r2SCAN predicts that Ta8Pt (Fmmm, no. 69) has an absorption of a small sphere in water (400 to 700 nm) of 14 μm²/μm³ and an absorption of a small sphere in water (700 to 1350 nm) of 3.6 μm²/μm³.